When a two-dimensional (2D) nanosheet of Mg$_2$SrI$_6$ is calculated with HSE12s, the calculated largest energy gap near the Fermi level is 4.608 eV and the calculated energy separation between the highest filled and lowest empty states is 4.608 eV.
When an arsenic dopant on an antimony site in Ba$_2$SbTe$_5$ in I4mm, No. 107 (1 in 4) is calculated with DFT (r2SCAN) (remark: doubtful), the substitution energy E$_{sub}$ is 0.37 eV.
We ran DFT (r2SCAN) on P substituting for B in W2B in I4/mcm (1 in 8) and found that its average DOS within approximately ±0.4 eV of the Fermi level is 0.518 states/eV per atom.
When Co substituting for V in VIn2AlO6 in R3 (1 in 4) is calculated with EV93 (remark: doubtful), the M$_{tot}$ per cell is 2 μB and the largest on-site spin moment is 2.593 μB.
We ran DFT (PBEsol) on a thin (100)-oriented layer of SnLaO (about 10 Å thick (on the ordered crystal's own axes), with Gd for the outermost La) and found that its workfunction is 3.23 eV.
We ran r2SCAN+SOC on Fe11Si5 in Pm-3m and found that its average DOS within approximately ±0.4 eV of the Fermi level is 0.723 states/eV per atom, its largest on-site spin moment is 2.790 μB and its maximum absolute local orbital moment is 0.036 μB.
We ran r2SCAN+rVV10 on Al$_5$Co$_2$Ta in I4/mmm, No. 139 and found that its average DOS within approximately ±0.2 eV of the Fermi level is 0.156 states/eV per atom.
We ran DFT (LDA) on Pb substituting for Bi in AmBi in R-3m (1 in 14) and found that its average DOS within approximately ±0.4 eV of the Fermi level is 2.258 states/eV per atom, its M$_{tot}$ per cell is 0.000 μB and its largest on-site spin moment is 6.254 μB.